Calculations on Sr₅InSi₂ (I4/mcm) with DFT (r2SCAN) (remark: metallic, and in good metals electrons carry most of the heat) yield a K/G of 1.53, a longitudinal sound velocity of 3.96 km/s, a vt of 2.34 km/s, an average sound velocity of 2.59 km/s, a θ_Debye of 236 K and a minimum phonon thermal conductivity of 0.45 W m⁻¹ K⁻¹. Calculations on Ho₂O₂(SO₄) (C2/c) with DFT (r2SCAN) yield a K/G of 2.52, a longitudinal sound velocity of 5.40 km/s, a vt of 2.75 km/s, an average sound velocity of 3.08 km/s, a θ_Debye of 406 K and a minimum phonon thermal conductivity of 1.2 W m⁻¹ K⁻¹. Calculations on Cs₂Mn(SeO₄)₂·6H₂O Tutton's salt with r2SCAN+U yield a K/G of 2.93, a longitudinal sound velocity of 3.35 km/s, a vt of 1.62 km/s, an average sound velocity of 1.82 km/s, a θ_Debye of 233 K and a minimum phonon thermal conductivity of 0.68 W m⁻¹ K⁻¹. Calculations on Rh₈Ir (I4/mmm) with DFT (r2SCAN) (remark: metallic, and in good metals electrons carry most of the heat) yield a K/G of 1.70, a longitudinal sound velocity of 6.20 km/s, a vt of 3.56 km/s, an average sound velocity of 3.96 km/s, a θ_Debye of 491 K and a minimum phonon thermal conductivity of 1.3 W m⁻¹ K⁻¹. Calculations on Cs₃Bi₇Se₁₂ (Cm) with r2SCAN+rVV10 yield a K/G of 1.78, a longitudinal sound velocity of 2.93 km/s, a vt of 1.66 km/s, an average sound velocity of 1.85 km/s, a θ_Debye of 172 K and a minimum phonon thermal conductivity of 0.34 W m⁻¹ K⁻¹. Calculations on NaAc(CO₃)₂ (Pmc2₁) with DFT (r2SCAN) yield a K/G of 2.24, a longitudinal sound velocity of 4.81 km/s, a vt of 2.54 km/s, an average sound velocity of 2.84 km/s, a θ_Debye of 362 K and a minimum phonon thermal conductivity of 1.0 W m⁻¹ K⁻¹. Calculations on PrCrO3 (Pnma) with r2SCAN+U yield a K/G of 1.91, a longitudinal sound velocity of 6.84 km/s, a vt of 3.80 km/s, an average sound velocity of 4.23 km/s, a θ_Debye of 555 K and a minimum phonon thermal conductivity of 1.6 W m⁻¹ K⁻¹. With DFT (r2SCAN), we obtain for Ba₈SrAu₄ (C2/m) (remark: metallic, and in good metals electrons carry most of the heat) a K/G of 2.18, a longitudinal sound velocity of 2.13 km/s, a vt of 1.13 km/s, an average sound velocity of 1.27 km/s, a θ_Debye of 102 K and a minimum phonon thermal conductivity of 0.18 W m⁻¹ K⁻¹.